When LaPt₈As₂ (space group C2/m) is calculated with isotropic Eliashberg theory in r²SCAN, the Tc (iso. Eliashberg, r2SCAN) is 0.1 K.

We ran r²SCAN+U on Mg₃V₄(PO₄)₆ (space group P1̄) and found that its ΔEf is -2.71 eV atom⁻¹.